{"compound": "BiAgOTe", "space_group": "P4/nmm", "method": "DFT-r2SCAN", "elastic constant (C11) [GPa]": 125, "elastic constant (C12) [GPa]": 55.3, "elastic constant (C13) [GPa]": 47.7, "elastic constant (C33) [GPa]": 99.2, "elastic constant (C44) [GPa]": 20.6, "elastic constant (C66) [GPa]": 42.0}
{"compound": "Re3P4", "space_group": "C2/m", "method": "DFT-r2SCAN", "elastic constant (C44) [GPa]": 162, "elastic constant (C55) [GPa]": 174, "elastic constant (C66) [GPa]": 169, "elastic constant (C15) [GPa]": -42.3, "elastic constant (C25) [GPa]": 21.8, "elastic constant (C35) [GPa]": 2.5}
{"compound": "AlIrSc", "space_group": "Pnma", "method": "DFT-r2SCAN", "elastic constant (C44) [GPa]": 35.6, "elastic constant (C55) [GPa]": 31.5, "elastic constant (C66) [GPa]": 55.8}
{"compound": "AgIr2La2", "space_group": "Immm", "method": "DFT-r2SCAN", "remark": "elastically unstable", "elastic constant (C44) [GPa]": 13.3, "elastic constant (C55) [GPa]": 26.0, "elastic constant (C66) [GPa]": -3.3}